## Nb₄W (I4/m, No. 87)
WC results
density of states within about 0.2 eV of the Fermi level: 1.179 states/eV per atom

## CaPt₅ (P6/mmm, No. 191)
DFT-PBEsol results
density of states within about 0.2 eV of the Fermi level: 0.583 states/eV per atom

## Mo₂NbTe₆ (C2/m, No. 12)
rev-vdW-DF2 results
density of states within about 0.2 eV of the Fermi level: 0.286 states/eV per atom

## MgTi4N5 (Immm)
HISS results
density of states within about 0.2 eV of the Fermi level: 0.225 states/eV per atom

## ordered Zr₀.₂₅Hf₀.₇₅Si₀.₇₅Ge₀.₂₅ (Pm, No. 6)
DFT (LDA) results
density of states within about 0.2 eV of the Fermi level: 0.276 states/eV per atom

## SiTi₂ (I4/mcm, No. 140), on the lattice of V2Si
v2-sregTM results
density of states within about 0.2 eV of the Fermi level: 0.464 states/eV per atom

## Au₄CoZr₅ (P4/mmm, No. 123)
DFT-PBEsol results
remark: doubtful
density of states within about 0.2 eV of the Fermi level: 1.023 states/eV per atom
largest spin moment on one atom: 0.678 μB

## CuSiSr (P6₃/mmc, No. 194)
HISS+SOC results
density of states within about 0.2 eV of the Fermi level: 0.370 states/eV per atom